Simulation summary

| Formula | Symmetry | Case | Theory | Remark | Formation energy (E_F = E_g/2) [eV] | Equilibrium charge state for a mid-gap Fermi level [e] |
|---|---|---|---|---|---|---|
| rutile SnO2 | P42/mnm | Ru on Sn's site, with the pure elements as reservoirs | r2SCAN with HSE06 band edges | not checked against measurements | 2.10 | 1 |
| In3AlAs4 | P-43m | Cl on As's site, an ordered alloy, with the pure elements as reservoirs | rev-vdW-DF2 with HSE06 band edges | not checked against measurements | -0.49 | 2 |
| m-ZrO2 | - | interstitial K, Δμ_i = 0 for all elements, relative to the elemental phases | r2SCAN with HSE06 band edges | a lower state may be missing; not checked against measurements | 3.69 | 1 |
| zinc-blende CdS | F-43m, No. 216 | W on the Cd site, Δμ_i = 0 for all elements, relative to the elemental phases | r2SCAN with HSE06 band edges | not checked against measurements | 2.12 | 2 |
| cubic SrTiO3 | Pm-3m, No. 221 | Y on the Ti site, Δμ_i = 0 for all elements, relative to the elemental phases | r2SCAN with HSE06 band edges | not checked against measurements | 2.06 | -1 |
| Hf1 O4 Si1 | I41/amd, No. 141 | Ti on the Si site, Δμ_i = 0 for all elements, relative to the elemental phases | rev-vdW-DF2 with HSE06 band edges | not checked against measurements | 0.27 | 0.00 |
| 2H-WS2 | - | Ni on the W site, Δμ_i = 0 for all elements, relative to the elemental phases | r2SCAN+rVV10 with HSE06 band edges | a lower state may be missing; not checked against measurements | 4.35 | -1 |
| polar orthorhombic HfO2 | Pca21, No. 29 | C on the Hf site, Δμ_i = 0 for all elements, relative to the elemental phases | r2SCAN with HSE06 band edges | not checked against measurements | 9.53 | 0.00 |
| β-Si3N4 | - | Br on the N site, at the 2c position, 3 × Si at ⟨d⟩ = 1.73 Å, Δμ = 0 for every species exchanged, relative to its elemental phase | rev-vdW-DF2 with HSE06 band edges | not converged with the cell's size; not checked against measurements | 7.20 | 0.00 |
| YAG (Y3Al5O12) | Ia-3d | Si on Al's site, on the 24d site with 4 O neighbours at a mean 1.77 Å, with the pure elements as reservoirs | r2SCAN with HSE06 band edges | not checked against measurements | -0.04 | 1 |
| wurtzite AlN | P63mc, No. 186 | interstitial Ta, Δμ_i = 0 for all elements, relative to the elemental phases | r2SCAN with HSE06 band edges | a lower state may be missing; an unsure finite-size correction; not checked against measurements | 9.72 | 3 |
| B4 C1 | Cm, No. 8 | Cl on the C site, Wyckoff site 2a, coordination number 4 with B ligands, mean distance 1.56 Å, each chemical potential equal to the energy per atom of the pure element | r2SCAN with HSE06 band edges | not converged with the cell's size; not checked against measurements | 6.66 | 1 |